compound  space group  theory  lowest optical phonon at the zone centre (negative if imaginary) [cm⁻¹]  mean electronic relative permittivity  long-wavelength refractive index (mean over directions)
AuAlSiSe4  I-4, #82  DFT (PBEsol)  37.05  9.070  3.012